Computed values

With r2SCAN, we obtain for PdHf₂O₅ (No. 127) a density of 8.54 g cm⁻³, a ΔE vs. competing phases of 315 meV per atom and a cohesive energy per atom of 6.56 eV atom⁻¹.
With r2SCAN, we obtain for TaVO₄F₂ (No. 1) a density of 4.52 g cm⁻³, a ΔE vs. competing phases of 13 meV per atom and a cohesive energy per atom of 6.18 eV atom⁻¹.
With r2SCAN, we obtain for Fe₄CoPd₆Pt₇ (No. 38) a density of 14.65 g cm⁻³, a ΔE vs. competing phases of 5 meV per atom and a density of states at the Fermi level of 0.56 per eV per atom.
With r2SCAN+rVV10, we obtain for CsNi₃Te₄ (No. 191) (NSP calculation) a density of 5.51 g cm⁻³, a cohesive energy per atom of 3.51 eV atom⁻¹ and a density of states at the Fermi level of 0.276 per eV per atom.